First-principles data

Calculations on a Sr self-interstitial in tristrontium tungstate (Sr3WO6) in R-3 (at the defect's most favorable μ limit) with r²SCAN with HSE06 band edges (remark: further charges may be stable) yield an energy of defect formation with the Fermi level at the gap centre of 0.65 eV.
With DFT-r2SCAN, we obtain for Ta2RuPt in I4/mmm an EFG Vzz (Ta) of 2.07 ×10²¹ V/m², a modulus of the tantalum nuclear quadrupole coupling e²Qq/h of 159 MHz, a max. NQR freq. (Ta) of 34.1 MHz and an EFG Vzz (Ru) of -0.67 ×10²¹ V/m².
Calculations on N on O's site in Li5ReO6 in C2/m (site 4i at 0.27 0 0.73) with r²SCAN with HSE06 band edges yield a luminescence band maximum for radiative capture of an electron by the defect with charge 0 of 0.70 eV.
Calculations on Au-197 Moessbauer spectrometry of BaAg2AuZn in Imm2 with DFT-r2SCAN yield an Au Mössbauer ΔEQ of -1.38 mm/s, an EFG Vzz (Au) of -12.9 ×10²¹ V/m² and an EFG asymmetry parameter η at the Au site of 0.28.
With DFT-HSE06, we obtain for a defect pair of Ge-site Y and Ge-site Y in quartz-type germanium oxide (remark: shallow levels aren't counted) a highest stable charge state q_max of 0 e.
With r²SCAN+rVV10, we obtain for Rb3CaCe3S8 in R-3m an average Bader volume of Rb of 28.8 Å^3, an average Bader volume of Ca of 13.4 Å^3, an average Bader volume of Ce of 19.1 Å^3 and an average Bader volume of S of 34.7 Å^3.
Calculations on Rb2CoTe3O12 in R-3m with DFT-r2SCAN yield a Rb 4p electron count per atom (filled states) of 6.0, a rubidium 4p band centre (filled states only, valence band top at zero) of -8.88 eV, a Co 3d electron count per atom (filled states) of 6.9, a cobalt 3d band centre (filled states only, valence band top at zero) of -2.90 eV, a Te 5s electron count per atom (filled states) of 0.7 and a tellurium 5s band centre (filled states only, valence band top at zero) of -10.47 eV.
Calculations on KPdUSe3 in Cmcm with r²SCAN+rVV10 shifted to the HSE06 gap yield an α_dir(589 nm) of 20 per μm.
Calculations on Ce2NHCl2 in Ibam with DFT-r2SCAN yield a modulus of the hydrogen nuclear quadrupole coupling e²Qq/h of 0.0023 MHz, a max. NQR freq. (H) of 0.0018 MHz, an EFG Vzz (Cl) of -0.72 ×10²¹ V/m², an EFG asymmetry parameter η at the Cl site of 0.93, a modulus of the chlorine nuclear quadrupole coupling e²Qq/h of 1.41 MHz and a max. NQR freq. (Cl) of 0.801 MHz.
With r²SCAN with HSE06 band edges, we obtain for Si on a lattice site in carbon (C) in Fd-3m (at the defect's most favorable μ limit) a defect formation energy of the 0 charge state for EF at the valence band edge of 5.03 eV.
With r²SCAN+rVV10 with HSE06 band edges, we obtain for the cubic Ir(110)/eulytite-type Bi4Ge3O12(110) interface (remark: this method failed a lab check: a barrier's change between two metals on one substrate) a barrier height ΦBn of 2.12 eV.
With r²SCAN+U, we obtain for NiP2O7 in P21 a polaronic electron mass of 1.3 m_e.